DFT results

Task: estimate the DFT (PBE) result for the trigonal In<sub>2</sub>BAs<sub>3</sub> (11-20) surface in #156 (4.1 Å film).
Answer: ionization potential 5.3 eV

Q: What does DFT (PBE) give for the rhombohedral GaBAs<sub>2</sub> (11-20) surface in #160 (7.5 Å film)?
A: The ionization potential is 5.0 eV.

Q: What does DFT (PBEsol) give for the orthorhombic Al<sub>3</sub>B<sub>2</sub>P<sub>5</sub> (100) surface in #44 (5.4 Å film)?
A: The ionization potential is 5.3 eV.

Q: What does DFT (PBE) give for the (0 1 0) face of monoclinic Ge₄SSeTe₂ in Cm (10.0 Å film)?
A: The ionization potential is 4.7 eV.

Q: What does hybrid DFT (HSE06) give for a thin (001)-oriented layer of ZrTiO<sub>4</sub> (about 8 Å thick ({001} on the underlying tetragonal axes), with Se for the outermost O)?
A: The ionization potential is 6.7 eV.

Task: estimate the HSE06@PBE result for a two-dimensional crystal of rhombohedral GaTe in #160 (3 layers) (remark: doubtful).
Answer: ionization potential 4.9 eV
In experiments on GaTe (C2/m), the ionisation energy is 4.95 eV.

Q: What does DFT (LDA) give for the monoclinic K<sub>4</sub>NaCl<sub>5</sub> (100) surface in #12 (19.1 Å film)?
A: The ionization potential is 4.6 eV.

Task: estimate the rev-vdW-DF2 result for a two-dimensional crystal of orthorhombic WMoO<sub>6</sub> in #38 (1 layer) (remark: doubtful).
Answer: ionization potential 8.2 eV

Q: What does BLYP give for the monoclinic Li<sub>2</sub>ZrO<sub>3</sub> (010) surface in #15 (13.6 Å film)?
A: The ionization potential is 5.0 eV.

Task: estimate the revTPSS result for the rhombohedral Al<sub>2</sub>AsSb (11-20) surface in #160 (6.2 Å film).
Answer: ionization potential 5.1 eV

Task: estimate the optB88-vdW result for the rocksalt ScN (001) surface in #225 (9.0 Å film).
Answer: ionization potential 3.8 eV

Task: estimate the MS2 result for a two-dimensional crystal of 2H-CdI<sub>2</sub> in #164 (3 layers).
Answer: ionization potential 6.5 eV